Calculated properties

Crystal	Symmetry	System	Functional	Remark	Result
MoWS$_2$Se$_2$	P$\bar{3}$m1	$\mathrm{Nb_{W}}$, site fraction 1/6	PBE+D3(BJ)	doubtful	net spin moment of the cell 0.326 μB; largest spin moment on one atom 0.061 μB
HfSiC$_2$	P3m1	$\mathrm{V_{Hf}}^{×}$ (site 1 of 3), simulation box of 36 atoms	SCAN	doubtful: the moment doesn't fit the electron count, so bands are partly filled on this k-mesh	net spin moment of the cell 1.75 μB; largest spin moment on one atom 0.408 μB
PtK$_2$F$_6$	P$\bar{3}$m1	$\mathrm{O_{F}}$, 16.7% O-doped	rVV10	-	net spin moment of the cell 1 μB; largest spin moment on one atom 0.517 μB
TiSiO4	Cmmm	Nb substituting for Ti, 1 in 4	r²SCAN+rVV10	-	net spin moment of the cell 0.970 μB; largest spin moment on one atom 0.311 μB
cubic CaF$_2$	-	$\mathrm{S_{F}}$, site fraction 1/32	RPBE	-	net spin moment of the cell 1 μB; largest spin moment on one atom 0.583 μB
LuSi$_2$NbO$_8$	I$\bar{4}$m2	$\mathrm{Ga_{Si}}$ (site 2 of 2), site fraction 1/6	HSEsol	doubtful	net spin moment of the cell 1 μB
Mn$_2$Rb$_3$Cl$_7$	I4/mmm	$\mathrm{Mn_{i}}^{×}$, simulation box of 24 atoms	AM05+U	doubtful: the moment doesn't fit the electron count, so bands are partly filled on this k-mesh	net spin moment of the cell 24.34 μB; largest spin moment on one atom 4.629 μB
In5GaN6	P3m1	neutral In vacancy (site 2 of 5), 36-atom cell	DFT-HSE06	-	net spin moment of the cell 3 μB; largest spin moment on one atom 0.632 μB
MnS	I$\bar{4}$m2	$\mathrm{N_{i}}^{×}$, simulation box of 32 atoms	DFT-r2SCAN	-	net spin moment of the cell 1 μB; largest spin moment on one atom 4.129 μB
Ta$_2$LuYO$_8$	C2	$\mathrm{W_{Ta}}$ (site 1 of 2), site fraction 1/4	DFT-PBEsol	-	net spin moment of the cell 0.999 μB; largest spin moment on one atom 0.692 μB
TiZr$_2$SiO$_8$	I$\bar{4}$m2	$\mathrm{La_{Zr}}$ (site 1 of 2), site fraction 1/6	AM05	doubtful: the moment doesn't fit the electron count, so bands are partly filled on this k-mesh	net spin moment of the cell 0.535 μB; largest spin moment on one atom 0.055 μB
InGa4AlN6	P3m1	neutral Ga vacancy (site 1 of 4), 36-atom cell	DFT (LDA)	-	net spin moment of the cell 2.924 μB; largest spin moment on one atom 0.684 μB